HSE predicts that Sc2Sb(1 0 1) (P4/nmm) (3.7 Å thick film) (remark: doubtful: it includes the strain energy of another functional's geometry) has a surface energy per unit area of 1.47 J/m^2.